First-principles data

Sn transport along the (101̄1)/[12̄10] symmetric tilt grain boundary in hexagonal close-packed Ru by DFT (PBEsol) (remark: the same calculation in r2SCAN missed its lab check) => migration barrier of the pair of substitutional Sn and a vacancy on Ru sites (along [1-210]) 2.29 eV, migration barrier of the pair of substitutional Sn and a vacancy on Ru sites (along [10-1-2]) 3.05 eV